DFT results

* Rb6OBr4 (R-3c): r2SCAN+rVV10 shifted to the HSE06 gap long-wavelength index of refraction 1.63, high-frequency dielectric constant ε_∞ 2.67, 589 nm refractive index 1.66, birefringence in the long-wavelength limit 0.001, birefringence Δn at 589 nm 0.001, Abbe value 24